Crystal & Space group & Case & Method & Density of states within about 0.4 eV of the Fermi level [states/eV per atom] \\
\hline
trigonal Ni$_{6}$AuAg$_{3}$In$_{2}$ & P3m1, trigonal & - & r²SCAN+SOC & 0.982 \\
Co3Sn7 & Im-3m & Sb substituting for Sn (7-fold site), 1 in 28 & MS0 & 0.447 \\